{"compound": "HgCd3SeS3", "space_group": "No. 38", "method": "DFT-PBEsol", "remark": "doubtful: the gap is so narrow that the bands may be inverted", "electron band mass [m_0]": 0.04}
{"compound": "Y3Ge2", "space_group": "P4/mbm", "method": "hybrid DFT (HSE06)", "computed energy band gap [eV]": 0.00}
{"compound": "WNb5C2N4", "space_group": "No. 44", "system": "neutral nitrogen-site vacancy (next to 6 Nb), 24-atom simulation cell", "method": "DFT (r2SCAN)", "density of states within about 0.4 eV of the Fermi energy [states/eV per atom]": 0.272}
{"compound": "Sn3Zr5P", "space_group": "No. 193", "method": "DFT (r2SCAN)", "unit cell dimension a [angstrom]": 8.601, "cell length c [angstrom]": 5.951}
{"compound": "ZnPt7Si2", "space_group": "No. 139", "system": "(100) slab, thickness t = 7.9 Å", "method": "DFT-PBEsol", "density of states within about 0.2 eV of the Fermi energy [states/eV per atom]": 0.607}
{"compound": "Ti3Cu2In3", "space_group": "P-62m", "method": "r2SCAN+rVV10", "density of states within about 0.4 eV of the Fermi energy [states/eV per atom]": 0.621, "spin polarization around the Fermi energy [%]": -28.00, "largest atomic spin magnetic moment [μB]": 0.277}
{"compound": "SnMnS4", "space_group": "No. 10", "system": "2D sheet, layer number N = 1", "method": "rVV10+SOC", "net magnetization [μB per atom]": 0.50}
{"compound": "CoCuAl3", "space_group": "R3m", "system": "(11-20) surface, 5.5 Å film", "method": "PBEsol+DMFT", "long-time d-shell moment in the paramagnet (maximum over sites) [μB]": 1.144, "max. instantaneous d moment [μB]": 1.650, "ratio of the quasiparticle effective mass to the band mass": 2.345}
{"compound": "Zn3HgCd4Se8", "space_group": "No. 156", "system": "arsenic atom occupying a selenium lattice site (site 4 of 8), substitution level 1/24", "method": "PET-OMat-S+D3(BJ) (machine-learned potential)", "energy of substitution [eV]": 1.87}
{"compound": "Cu4Zn4Al", "space_group": "I4/mmm", "system": "(110) surface, 11.0 Å film", "method": "MS-PBEl", "remark": "doubtful", "density of states within about 0.2 eV of the Fermi energy [states/eV per atom]": 0.265}
{"compound": "SnNiRhHf", "space_group": "No. 216", "method": "hybrid DFT (HSE06)", "computed energy band gap [eV]": 0.00}
{"compound": "PtSnSe4", "space_group": "No. 164", "method": "r2SCAN+D3(BJ)", "unit cell dimension a [angstrom]": 3.773, "cell length c [angstrom]": 22.90}
{"compound": "Mg2La3Au3Sn", "space_group": "Amm2", "system": "Ag substituting for Mg, 1 in 8", "method": "DFT (r2SCAN)", "unit cell dimension a [angstrom]": 4.350, "cell length b [angstrom]": 13.26, "cell length c [angstrom]": 7.877, "average bond length at the dopant site (12 nearest neighbors) [angstrom]": 3.268, "ΔV/V (per-atom volumes) [%]": -0.363}
{"compound": "CdMgTe2", "space_group": "No. 26", "system": "(110) slab, thickness t = 15.8 Å", "method": "MACE-MPA-0+D3(BJ) (machine-learned potential)", "surface energy [J m-2]": 0.36}
{"compound": "Mg2SbAs3", "space_group": "No. 36", "method": "LAK", "remark": "doubtful: it includes the strain energy of another functional's geometry", "enthalpy of formation [eV atom⁻¹]": -0.32}
{"compound": "BaNiAuP", "space_group": "P4/nmm", "system": "(101) surface, 11.0 Å film", "method": "PET-MAD-S 1.6 (machine-learned potential)", "surface energy [J m-2]": 0.71}
{"compound": "AlInSe3", "space_group": "No. 9", "method": "DFT-PBEsol", "electron band mass [m_0]": 0.15}
{"compound": "VMnKF6", "space_group": "No. 149", "system": "(11-20) slab, thickness t = 5.5 Å", "method": "r2SCAN+rVV10", "conduction band minimum below the vacuum level [eV]": 2.90}
{"compound": "TaWN", "space_group": "P4/nmm", "system": "(100) surface, 6.1 Å film", "method": "hybrid DFT (HSE06)", "WF [eV]": 3.69}
{"compound": "In5AsSb4", "space_group": "No. 166", "system": "(11-20) slab, thickness t = 6.3 Å", "method": "DFT (r2SCAN)", "computed energy band gap [eV]": 0.00}
{"compound": "LaCrSe3", "space_group": "Pnma", "method": "DFT-PBEsol", "largest atomic spin magnetic moment [μB]": 2.869}
{"compound": "WTe2", "system": "Se substituting for Te in a sheet, 12.5% Se", "method": "DFT (LDA)", "remark": "doubtful", "E_vac − E_VBM [eV]": 5.08}
{"compound": "ZnRhScMg", "space_group": "No. 216", "system": "platinum atom occupying a rhodium lattice site, substitution level 1/8", "method": "hybrid DFT (HSE06)", "energy of substitution [eV]": -0.85}
{"compound": "Ir2Ta", "system": "(010)-oriented film, about 12 Å thick, with gold in place of the outermost iridium", "method": "DFT (r2SCAN)", "density of states within about 0.2 eV of the Fermi energy [states/eV per atom]": 0.526}
{"compound": "TaNb3Ru4", "space_group": "I4/mmm", "method": "DFT (r2SCAN)", "density ρ [g/cc]": 11.37, "mean NN distance [angstrom]": 2.743, "unit cell dimension a [angstrom]": 6.103, "cell length c [angstrom]": 6.776, "Ta–neighbour distance averaged over the 14 closest atoms [angstrom]": 2.924, "Nb–neighbour distance averaged over the 14 closest atoms [angstrom]": 2.924}
{"compound": "Mn3CrMo2", "space_group": "No. 166", "system": "neutral molybdenum antisite on the manganese site, relative to the pure elements, supercell of 24 atoms", "method": "DFT (r2SCAN)", "defect formation energy [eV]": 0.63}
{"compound": "In4ZnPd", "space_group": "No. 123", "system": "aluminum atom occupying an indium lattice site, substitution level 1/16", "method": "DFT (r2SCAN)", "unit cell dimension a [angstrom]": 4.531, "cell length c [angstrom]": 6.443, "average bond length at the dopant site (10 nearest neighbors) [angstrom]": 2.991, "ΔV/V (per-atom volumes) [%]": -1.460}
{"compound": "BaAgCuSb2", "space_group": "P4/nmm", "method": "DFT-PBEsol", "remark": "without LO-TO splitting", "highest optical phonon frequency at Γ [cm^-1]": 179}
{"compound": "Co3Ag3Cu", "space_group": "R3m", "method": "DFT (r2SCAN)", "volume [Å3/atom]": 13.9}
{"compound": "ScHfRhCo", "space_group": "F-43m", "method": "MACE-MPA-0 (machine-learned potential)", "B_0 [GPa]": 147}
{"compound": "Ni3Co5Fe8", "space_group": "No. 99", "system": "ruthenium atom occupying an iron lattice site (site 8 of 8), 12.5% Ru-doped", "method": "WC", "density of states within about 0.4 eV of the Fermi energy [states/eV per atom]": 1.133, "spin polarization around the Fermi energy [%]": -55.91, "cell spin magnetic moment [μB]": 31.18, "largest atomic spin magnetic moment [μB]": 2.818}
{"compound": "Ag2Pt7", "space_group": "No. 162", "system": "cobalt atom occupying a platinum lattice site (next to 6 Ag and 6 Pt), substitution level 1/21", "method": "DFT-PBEsol", "remark": "doubtful", "cell spin magnetic moment [μB]": 2.873}